Calculated properties

LAK predicts that Y3Ir2Pd intermetallic in #65 has an electronic DOS in a window of about ±0.4 eV centered on the Fermi energy of 0.396 states/eV per atom.

PBEsol gives BaSr4Ca4 intermetallic in #139 an electronic DOS in a window of about ±0.4 eV centered on the Fermi energy of 1.381 states/eV per atom.